Calculated properties

[VASP (PBEsol)] MoS2, doped with 10^20 cm⁻³ Ta, grown at 900 °C with anion share 0.75: decimal logarithm of the hole number density per cubic centimetre = 20.00, log10 of the solubility limit in cm⁻³ = 20.93, thermodynamic supersaturation = -0.580 eV
[VASP (PBEsol with hybrid band edges)] 4H-SiC, doped with 10^20 cm⁻³ Al, grown at 2175 °C with anion share 1 (remark: in holes, at the solubility limit): log10 of the maximum achievable doping in cm⁻³ = 17.98
[r2SCAN] Ni3Sb3Te in P3m1, #156: volume per atom = 19.7 A^3/atom
[r2SCAN+D4] Li7O2I3 in I4/mmm, #139, (001) face: IP = 6.10 eV
[PBEsol] CuThSb2 in P4/nmm, #129: D_calc = 9.67 g cm⁻³, density of states at the Fermi energy = 0.39 per eV per atom
[DD-RSH-CAM with spin-orbit coupling] Li2CdCl4 in Imma: theoretical energy band gap = 7.18 eV
[r2SCAN] GdPtP in P-6m2: D_calc = 10.92 g cm⁻³, signed distance to the hull of all other phases (positive above) = -86 meV/atom, cohesive energy E_c = 5.85 eV per atom, density of states at the Fermi energy = 0.28 per eV per atom
[HSE06] Ca2O2Cl2 in C2/m, #12: theoretical min. direct gap = 5.16 eV